formula	space group	case	theory	remark	formation energy [eV per atom]	lab value
MgZnO2	R3m	-	r2SCAN meta-GGA	-	-2.23	-
SnTiSe4	C2/m	2D slab, 1 layer	DFT-LDA	-	-0.63	-
SnGeSb4Te8	Cm	-	rVV10	-	-0.14	-
V2CdZnO7	C2	-	r2SCAN meta-GGA	doubtful: it includes the strain energy of another functional's geometry	-2.18	-
SiGe	C2/c	-	DFT (PBE)	doubtful: it includes the strain energy of another functional's geometry	0.02	-
HgCd2Se3	P3m1	-	PET-OMat-S (machine-learned potential)	-	-0.48	-
In3Se2S	Cm	2D slab, 1 layer	PET-OMat-S+D3(BJ) (machine-learned potential)	-	-0.46	-
La2IrAgSb2	R3m	-	DFT (PBE)	-	-0.78	-
SnSb2Te4	R-3m	2D slab, 1 layer	MACE-MPA-0 (machine-learned potential)	doubtful: it includes the strain energy of another functional's geometry	-0.20	-
GaS	R-3m	-	PET-OMAD-S+D3(BJ) (machine-learned potential)	-	-0.73	GaS (P63/mmc): formation enthalpy -194.1 kJ/mol (298 K)
NiPtGeSi	Pmc2_1	-	PET-OMat-S (machine-learned potential)	-	-0.44	-
PtCu6	C2/m	-	DFT (PBE)	-	-0.06	-